DFT results

a free-standing (110) film of 6 cation layers cut from rutile (P42/mnm) TiO2, 2×1 cell, bare, doped with 1 Hf for Ti per 38 Å² cell, dopants in the outermost cation layer
functional: r²SCAN on r²SCAN+rVV10 geometries
remark: not checked against measurements
solution energy (taking up monoclinic HfO2 and giving off rutile TiO2): 0.672 eV per Hf
change on doping in the vacuum-level step (face near the dopants minus far face): 0.22 eV